Calculated properties

When CoMg5S6 (space group C2/m) is calculated with TASK, the max. atomic spin moment m_s is 2.560 μ_B.